{"formula": "Ge2S3Se", "sg": "Pm", "case": "-1% biaxial strain in the (100) plane", "xc": "LDA", "volume [Å³ per atom]": 19.2}
{"formula": "InAl2AsPSb", "sg": "C2", "xc": "HSE06", "theoretical band gap [eV]": 1.25}